Calculated properties

gaseous SrBr2, name: strontium dibromide by ωB97M-V//ωB97X-D3(BJ) -> Sr-centred 5s character of the orbital holding the additional electron in the structurally relaxed anion 69 %, fraction of the relaxed anion's excess-electron orbital outside the occupied free-atom shells 24 %, rms radius of the anion orbital holding the extra electron after geometry relaxation 2.9 Å
gaseous NbF4⁺, singlet, cation of: niobium tetrafluoride by ωB97X-D3(BJ) -> zero-point vibrational energy 0.268 eV, lowest normal-mode frequency (harmonic) 196 cm⁻¹, maximum harmonic wavenumber ν̃_max 836 cm⁻¹
(0001)-oriented β-Si3N4 surface functionalized with chlorine at 6.0 atoms/nm² and NH at 6.0 groups/nm², reaction Cl* + BuSH → SBu* + HCl (BuSH = butanethiol), in-plane cell area 1.50 nm² by r2SCAN+rVV10 -> net Bader charge of the reacting Si atom at the TS 2.93 e, net Bader charge of the reacting Cl atom at the TS -0.69 e, net Bader charge of the reacting S atom at the TS -0.06 e, net Bader charge of the reacting H atom at the TS 0.05 e
amorphous In-Ga-Zn oxide (In:Ga:Zn = 1:1:4), Zn atom (bonded to 5 O; 3.82 Å from the defect) at an O vacancy (charge 0; the missing O was bonded to 2 Ga and 1 Zn; nearest metals Ga at 1.4 Å, Ga at 1.6 Å, Zn at 1.7 Å, Ga at 3.1 Å and Ga at 3.5 Å) by LAK on r2SCAN geometries (remark: such values missed their lab check; a learned potential made the glass) -> C_Q (e²qQ/h) of ⁶⁷Zn 29.6 MHz
the reaction IrCl(CO)3* + Al* → Ir(CO)3* + AlCl* on Al/Ir-terminated IrAl(110) by rev-vdW-DF2 (remark: this method missed its lab check; only an estimate, as no saddle converged) -> E_TS − E_IS, with the reactants adsorbed separately as the initial state 0.05 eV
single gas-phase pair of neutral Ni and Sn atoms, lowest-lying state found, measured from the free-atom dissociation limit by scalar-relativistic CCSD(T) (remark: not checked against measurements) -> pair potential V(r) at r = 0.8 Å 395.8 eV, pair potential V(r) at r = 0.9 Å 249.6 eV, pair potential V(r) at r = 1 Å 158.3 eV, pair potential V(r) at r = 1.1 Å 98.76 eV, pair potential V(r) at r = 1.2 Å 61.25 eV, pair potential V(r) at r = 1.4 Å 23.80 eV
reaction of SiF3–OSi(OH)3 (model compound for SiO2) with H3PO4 and the H3O⁺ ion that cleaves the Si–O linkage in water, 3 further explicit waters, etchant at 1 mol/L, its parts already together, a second alternative to the lowest path found, associative path by PBE0-D3(BJ)/SMD//B3LYP-D4 (remark: this method missed its lab check) -> ΔG‡ at 25 °C (maximum rise in G from the reactants or any prior minimum) 57.9 kJ mol⁻¹
In-Ga-Zn oxide (amorphous, 5:1:6 metal atomic ratio), O atom (bonded to 2 In and 2 Zn at 2.01 to 2.17 Å), defect-free quenched configuration #1 by HSE06 on r2SCAN geometries (remark: such values missed their lab check; a learned potential made the glass) -> C_Q (e²qQ/h) of ¹⁷O 2.96 MHz
Cl2 adsorbed on the clean MgO(100) surface, molecular adsorption, coverage 0.71 nm⁻² by r2SCAN+rVV10 -> shortest bond length between an Cl atom of the adsorbate and an O atom of the surface 2.23 Å, largest-magnitude change in Cl-Cl bond length on adsorption (signed) 0.150 Å
amorphous HfO2 with a starting OH coverage of 6.7 nm⁻² and an adsorbed HF loading of 3.3 nm⁻², removal of one surface atom as H2O(g), 1.20 nm² slab cell by RPBE//r2SCAN+rVV10 (remark: not checked against measurements; a rebuilt layer, which a real surface needn't reach; an upper bound; one patch of a glass that a learned potential made) -> E_removal (easiest site found, any ligands from the surface) 0.36 eV
aqueous cleavage of the Si-N bond of Si(NH2)2F-NHSiH3 (a cluster model of silicon nitride) by HO2⁻ (keeping its O-O bond), with 3 extra explicit water molecules and 1 M etchant, via an associative route by r2SCAN-D4/SMD//B3LYP-D4 (remark: this method missed its lab check; in ωB97M-V/SMD it lies below a neighboring minimum, so is no barrier from that side) -> relative Gibbs energy of TS2 (hydrogen transfer, 25 °C, separated reactants as zero) 11.8 kJ mol⁻¹
CsCl-type NiAl(110) / 6.9 C atoms nm⁻² / CsCl-type NiAl(110), stacking from bottom to top, close-packed rows parallel by PBEsol (remark: the same calculation in r2SCAN missed its lab check; an idealized interface; a lower structure may exist) -> minimum work of separation 2.84 J m-2
CH3O adsorbed on Al-terminated γ-TiAl(110) by rev-vdW-DF2 (remark: this method missed its lab check) -> formation energy E_f with respect to gaseous CH4, H2O and H2 -0.22 eV
IGZO (P2/m), complex of N replacing O and Si replacing Ga, cations ordered, energetically most favourable configuration at each charge by HSE06 (remark: not checked against measurements) -> algebraically smallest eigenvalue of P_ij, the elastic dipole tensor, in the 0 charge state (positive if the crystal expands) -6.7 eV, intermediate principal elastic dipole component, charge 0 (sign convention: positive = expansive) -3.9 eV, largest eigenvalue of the defect force-dipole tensor at charge 0 (positive when the defect expands the lattice) 0.0 eV
Si–O bond-breaking reaction of Si(OH)3-OSn(OH)3 (a molecular model of tin silicate) with HF and H3O⁺ acting together in water, associative reaction path, 1 M etchant as a preformed complex, 3 added explicit waters by ωB97M-V/SMD//B3LYP-D4 (remark: this method missed its lab check; includes the metal's uptake of water; the metal may hold too few waters; forms with a further bridge, which can be much lower, were left out) -> ΔE_el(separated reactants → product complex) -152.1 kJ mol⁻¹
gaseous Ru(N2), name: (dinitrogen)ruthenium by ωB97M-V//ωB97X-D3(BJ) (remark: not checked against measurements) -> vertical ionization energy 7.15 eV, IP_ad 6.81 eV
4H-SiC(0001), with one OH on each top Si atom, etch step (*C)3Si(OH) + HF(g) + HF(g) → (*C)3SiF + HF(g) + H2O(g) (HF replacing OH, with a second HF as the proton's relay), 0.98 nm² slab cell by HSE06-D3(BJ)//r2SCAN+rVV10 (remark: not checked against measurements; on the hexagonally stacked one of this polytype's two terraces) -> total co-adsorption energy of the two molecules in the initial state, negative for binding -0.95 eV, ΔE_rxn (separated reactants → separated products) -0.11 eV, energy of the adsorbed product state with respect to the separated reactants -1.12 eV, energy to desorb both gaseous products 1.00 eV
In-Ga-Zn oxide (amorphous, 2:2:1 metal atomic ratio), In atom (bonded to 5 O; 3.54 Å from the defect) at interstitial H (charge +1; as a hydroxyl; nearest metals Ga at 2.4 Å, Zn at 2.6 Å, In at 2.7 Å, Ga at 2.8 Å and In at 2.9 Å) by r2SCAN (remark: not checked against measurements; a learned potential made the glass; without the cell's charged background, about 0.2 eV higher per unit of positive charge; with the core hole its sign may differ) -> In 1s binding energy shift without final-state effects, relative to the In average in the defect-free film 0.26 eV, initial-state In 1s core-level binding energy shift relative to the same atom in the defect-free structure -0.06 eV
gas-phase reaction BHI2 → BI + HI by optB88-vdW//PBE0-D3(BJ) (remark: the same calculation in ωB97M-V missed its lab check on main-group barriers; the saddle lies below the separated products) -> ΔH‡(298 K), single step 327.6 kJ mol⁻¹
Si28B24N54C8H10 model of amorphous SiBCN with 8 at.% hydrogen, one Ar atom, one cell's bottleneck, ring composition 3 Si, 4 B, 1 C, 6 N, center 1.37 Å from the nearest unperturbed host atom, shortest guest–host distance 2.17 Å (Ar–H) by transition-state theory on r2SCAN+rVV10 (remark: not checked against measurements; the glass is a bond-switching model; may hold only below about 10^5 Pa; uncertain by an order of magnitude or more; a real film may be far more permeable) -> log10 P at 25 °C for that cell (dilute-gas permeability P in mol/(m·s·Pa)) -55.2
H interstitial in amorphous In-Ga-Zn-O (In:Ga:Zn = 3:1:1) by r2SCAN + transition-state theory (remark: a learned potential made the glass; the activation energy is too high, to judge by measurements) -> standard deviation over samples of the activation energy of the defect's diffusivity at charge +1, 100 to 400 °C 0.13 eV
Al1 Pt2 (Pnma) by optB88-vdW//rev-vdW-DF2 (remark: not checked against measurements) -> free energy of formation at 200 °C from harmonic phonons -0.862 eV atom⁻¹, free energy of formation at 300 °C from harmonic phonons -0.860 eV atom⁻¹, free energy of formation at 400 °C from harmonic phonons -0.859 eV atom⁻¹
unimolecular decomposition of the free GaClI2 cation to Cl + GaI2⁺ by ωB97M-V//ωB97X-D3(BJ) (remark: not checked against measurements) -> dissociation energy at 0 K 1.77 eV
HCl/TiO2(110) (rutile, 5.2 molecules nm⁻² adsorbed on the clean surface), reaction HCl(g) → HCl(surface, split or whole), 1.15 nm² slab cell by HSE06//r2SCAN+rVV10 (remark: not checked against measurements; a rebuilt layer, which a real surface needn't reach; sensitive to the slab's thickness) -> integral reaction energy at this coverage, averaged from zero coverage -0.84 eV, mean differential reaction energy over the coverage step from 3.5 per nm² to this coverage -0.52 eV
gaseous InMe2(OMe), name: methoxodimethylindium by B2GP-PLYP-D3(BJ)//ωB97X-D3(BJ) (remark: not checked against measurements) -> vertical ionization energy 9.18 eV, IP_ad 8.29 eV, adiabatic electron affinity 0.46 eV, vertical photodetachment energy of the anion 1.30 eV
gas-phase reaction B(iBu)Cl2 → BCl2 + iBu by r2SCAN-D4//PBE0-D3(BJ) (remark: not checked against measurements) -> BDE_298 395.9 kJ mol⁻¹
H-covered Ge(111), neutral Si atom on Ge's site, in-plane supercell area 1.25 nm² by HSE06-D3(BJ)//r2SCAN+rVV10 (remark: r2SCAN+rVV10 missed its lab check) -> segregation energy from the eighth atomic layer to the top atomic layer (negative if favourable) -0.15 eV, segregation energy from the eighth atomic layer to the second atomic layer (negative if favourable) -0.02 eV, segregation energy from the eighth atomic layer to the third atomic layer (negative if favourable) -0.01 eV, segregation energy from the eighth atomic layer to the fourth atomic layer (negative if favourable) 0.00 eV
gas-phase dissociative ionization e⁻ + SiMe2(SiH3) → SiMe(SiH3) + CH3⁺ + 2 e⁻ by ωB97M-V//ωB97X-D3(BJ) (remark: not checked against measurements) -> thermodynamic threshold energy at 0 K 12.48 eV
second transition state of the Si-N bond-breaking wet-etch reaction between aqueous H3PO4 and Si(OH)3-NHSiF3 (SiN_x cluster model), 3 further explicit waters, etchant at 1 mol/L, associative path; at this point: H transfer by ωB97M-V/SMD//B3LYP-D4 -> Wiberg bond order (WBO) of the silicon–nitrogen bond to the leaving group 0.71, net atomic charge of the silicon centre from intrinsic atomic orbitals 1.85 e, net atomic charge of the leaving N from IAO population analysis -1.21 e
sapphire (aluminum oxide), P interstitial, defect charge +3, concentration 1e20 cm⁻³, carrier-phonon scattering not included by PBEsol (partly with r2SCAN force constants) + T-matrix and Boltzmann transport (remark: the same calculation in r2SCAN missed its lab check on dopants that give free carriers; the defect's scattering is probably a little low) -> mean phonon relaxation rate due to defect scattering at 2 THz 1.7 ns⁻¹, mean phonon relaxation rate due to defect scattering at 3 THz 10 ns⁻¹, mean phonon relaxation rate due to defect scattering at 4 THz 45 ns⁻¹, mean phonon relaxation rate due to defect scattering at 6 THz 400 ns⁻¹, mean phonon relaxation rate due to defect scattering at 8 THz 310 ns⁻¹, mean phonon relaxation rate due to defect scattering at 12 THz 270 ns⁻¹
clean Ru(0001), reaction Ru(dmbd)(CO)3 → Ru(dmbd)(CO)2* + CO* (Ru(dmbd)(CO)3 = tricarbonyl(2,3-dimethylbutadiene)ruthenium) at a full inhibitor layer of acetylacetone (enol) (bound by Hacac → C5H7O2* + ½ H2; 2.5 per nm²), 1.57 nm² periodic slab, gas held at 10 Pa by transition-state theory on optB88-vdW//r2SCAN+rVV10 (remark: not checked against measurements; from a constrained structure, not a true saddle; the inhibitors move aside, over an unknown barrier; the top may be a constrained point on the way into the layer; with estimated vibrations) -> common logarithm of the forward reaction rate coefficient (per second, from the adsorbed state) at 250 °C -4.8
rutile-type TiO2 with 1 substitutional Er on the Ti sublattice and 1 interstitial H per 8-formula-unit cell, stress-free P1 cell, most stable atomic arrangement found, axes from the ideal rutile unit cell (a ≤ b) by PBEsol (remark: not checked against measurements; undoped rutile TiO2 comes out much too soft; includes local shifts around the defects) -> average a-axis polar displacement of titanium atoms 0.080 Å, avg. Ti polar shift ∥ b 0.047 Å, average c-axis polar displacement of titanium atoms 0.014 Å